Simulation summary

Within HSE06 hybrid DFT, a (10$\bar{1}$0)-oriented In$_3$Cu$_2$RhMg$_3$ surface [P$\bar{6}$2m] (thickness t = 6.6 Å) is found to have a computed E$_{gap}$ of 0.00 eV.
a (101)-oriented Cu$_2$PS$_4$ surface [I$\bar{4}$2m] (thickness t = 13.8 Å) was studied in r2SCAN+D3(BJ), where its surface formation energy equals 0.47 J m-2.
Sn replacing Al in Al$_2$RhZr [P4/mmm] (1 out of 16) was studied in PET-OMAD-S (machine-learned potential), where its ΔE$_{sub}$ equals 0.72 eV.
A neutral S-on-Te antisite defect in Zn$_2$HgS$_2$Te [P3m1] (24-atom cell, μ$_i$ = μ$_i$(pure element)) was studied in HSE06 hybrid DFT (remark: doubtful: it includes the strain energy of another functional's geometry), where its ΔE$_f$ equals -0.76 eV.
WTaS$_3$Se [Pm] was studied in r2SCAN+D3(BJ), where its a-axis length equals 5.695 Å, its cell length b equals 3.284 Å, its unit-cell parameter c equals 6.470 Å, its calculated density equals 7.757 g/cc, its mean nearest-neighbor separation equals 2.438 Å and its β (conventional cell) equals 107.2 °.
Within PBEsol+DMFT, Sc replacing Cu in CuSiO$_3$ (copper metasilicate) [Pmma] (Sc doping level: 25%) (remark: not the ground state) is found to have a largest paramagnetic-state d-shell local moment at long times of 0.898 μ_B and a max. instantaneous d moment of 0.962 μ_B.
Fe$_{13}$Ge$_3$ [Pm$\bar{3}$m] was studied in r2SCAN meta-GGA, where its density of states within about 0.4 eV of the Fermi energy equals 0.643 states/eV per atom, its DOS spin polarization near E$_F$ equals -43.53 % and its maximum local spin moment equals 2.873 μ_B.
Within DFT-LDA, a (001)-oriented In$_2$Ag$_8$Mg surface [C2/m] (thickness t = 12.6 Å) is found to have a work function of 4.23 eV.
CoSc$_2$As [Amm2] was studied in PET-OMat-S (machine-learned potential), where its wavenumber of the lowest-lying optical phonon at the Brillouin zone centre (negative if imaginary) equals 118.1 cm⁻¹.
Within MVS, a (11$\bar{2}$0)-oriented AlAuNb surface [P6$_3$/mmc] (thickness t = 8.8 Å) is found to have a density of states within about 0.2 eV of the Fermi energy of 0.664 states/eV per atom.
Te replacing P (site 5 of 8) in ordered In$_{0.625}$Ga$_{0.375}$P [Cm] (1 out of 24) was studied in r2SCAN meta-GGA (remark: doubtful), where its ΔE$_{sub}$ equals 1.09 eV.
Within BEEF-vdW, Ni$_4$La$_2$Sb$_2$CN [C2/m] is found to have a volume of 17.1 A^3/atom.
Pb replacing In in In$_2$Se (indium(I) selenide) [P6$_3$/mmc] (1 out of 16) was studied in optB88-vdW (remark: doubtful: it includes the strain energy of another functional's geometry), where its ΔE$_{sub}$ equals 0.96 eV.
Within MACE-MPA-0 (machine-learned potential), Ga$_3$Pd$_4$Ca$_2$Si [P$\bar{4}$m2] (remark: doubtful: it relaxed to a cell whose proportions differ from the given one's by over 8%) is found to have a formation enthalpy of -0.73 eV/atom.
Within r2SCAN meta-GGA, the (100) surface of CaMnOS [Cmc21] (3.7 Å film) (remark: not the ground state; doubtful: the cells may differ in a second way, such as a distortion that only some of them made, so their differences needn't come from the stated change) is found to have an E$_{vac}$ − E$_{VBM}$ of 3.90 eV.
A neutral Te monovacancy in AuCsTe$_2$Se [C2/c] (40-atom cell, μ$_i$ = μ$_i$(pure element)) was studied in WC (remark: doubtful: it includes the strain energy of another functional's geometry), where its ΔE$_f$ equals 0.32 eV.
Within vdW-DF-cx, a (100) film of Sc2Ni6Si (about 8 Å thick (on the ordered crystal's own axes), with Pt for the outermost Ni) is found to have a density of states within about 0.2 eV of the Fermi energy of 0.607 states/eV per atom.
Within HSE06 hybrid DFT, Se replacing O (site 3 of 4) in AlLa$_3$O$_6$ [Cmc2$_1$] (1 out of 24) is found to have a ΔE$_{sub}$ of 3.73 eV.
RuMgO$_4$ [I4$_1$/a] was studied in TASK, where its computed E$_{gap}$ equals 0.00 eV.
a (100)-oriented Zn$_4$Pd$_2$Y surface [P4$_2$/mnm] (thickness t = 3.7 Å) was studied in r2SCAN meta-GGA, where its mean nearest-neighbor separation equals 2.526 Å, its z$_{max}$ − z$_{min}$ of the slab's atomic positions equals 3.257 Å and its closest atom–atom distance equals 2.450 Å.
a (10$\bar{1}$0)-oriented InGeO$_3$ surface [P$\bar{3}$1m] (thickness t = 18.5 Å) was studied in r2SCAN-L, where its E$_{vac}$ − E$_{VBM}$ equals 5.55 eV.
Within GGA-PBEsol, a neutral Pd monovacancy (next to 11 Pd and 1 Si) in Pd$_5$Si [Cmcm] (36-atom supercell) is found to have a density of states within about 0.4 eV of the Fermi energy of 0.743 states/eV per atom.
Br substituting for O in CdO [Fm-3m] (1 in 16) was studied in rSCAN, where its density of states within about 0.4 eV of the Fermi energy equals 0.038 states/eV per atom.
The (001) surface of LaAuS2 [Pmma] (11.5 Å film) was studied in HSE06 hybrid DFT, where its surface formation energy equals 0.26 J m-2.